[HSE06 hybrid DFT] Cu3Au-type Pt3Sn(1 1 1) surface, 9.3 Å film: density of states within about 0.2 eV of the Fermi level = 0.572 states/eV per atom
[r2SCAN meta-GGA] tetragonal Al2 Fe1 Rh3 (P4/mmm, no. 123), Mn_Fe, 1 in 4: density of states within about 0.4 eV of the Fermi level = 0.324 states/eV per atom, spin polarisation near the Fermi level = -32.19 %, net spin moment of the cell = 18.16 μB, largest spin moment on one atom = 4.055 μB
[HSE06+D3(BJ)] monoclinic Ag1 Cu1 S6 (C2/m, no. 12): density of states within about 0.2 eV of the Fermi level = 0.266 states/eV per atom
[EAM (force field)] tetragonal Ag1 Au1 Zr2(1 0 0) surface (I4/mmm, no. 139), 10.6 Å film: surface energy = 1.32 J/m2
[r2SCAN meta-GGA] Ni2CuSb (Fm-3m): lattice constant a = 5.924 Å
[HSE06 hybrid DFT] D024 ZrPt3(0001) surface, 6.9 Å film: calculated band gap = 0.00 eV
[GGA-PBEsol] Bi2WO6 (Aea2), Ti substituting for W, 1 in 4 (remark: doubtful: two programs disagree under PBEsol): substitution energy = 1.17 eV
[SevenNet-l3i5 (machine-learned potential)] orthorhombic Mg1 N5 Ti4 (Immm, no. 71): energy of formation = -1.61 eV/atom
[r2SCAN meta-GGA] trigonal Al2 C1 (P-3m1, no. 164): lattice constant a = 3.075 Å, lattice constant c = 4.486 Å, density = 2.983 g/cm³, mean distance to the nearest neighbour = 2.056 Å, shortest distance between two atoms = 2.056 Å
[rev-vdW-DF2] BiTeCl (P63mc), sheet, 3 layers (remark: doubtful: the gap is so narrow that the bands may be inverted): mean electron mass = 0.21 m_e
[r2SCAN meta-GGA] monoclinic Al5 Au3 Ga1 La3 (Cm, no. 8): mean distance from Ga to its 10 nearest neighbours = 2.977 Å, mean distance from Al to its 10 nearest neighbours = 2.964 Å
[PET-OMat-S (machine-learned potential)] cubic As3 Sc4 Se1 (Pm-3m, no. 221), Cl_Se, 1 in 4: substitution energy = 0.51 eV